At the r²SCAN level, a Zn atom (with a share of the trapped electrons; neighbours O at 1.96, 2.00 and 2.18 Å; nearest metal Zn at 2.55 Å; 4.4 Å from the defect) at an O vacancy holding one H (charge -1; as H on metal; the missing O was bonded to 1 In, 2 Ga and 1 Zn; nearest metals Ga at 1.8 Å, Ga at 2.1 Å, In at 2.3 Å, Zn at 2.4 Å and In at 3.7 Å) in InGaZnO4 in the amorphous state (remark: such values missed their lab check; a learned potential made the glass; metals trap two of the electrons, and in HSE06 such forms are almost never as stable as charge +1) shows a quadrupole coupling C_Q of ⁶⁷Zn of -19.6 MHz and a field-gradient asymmetry η of 0.58.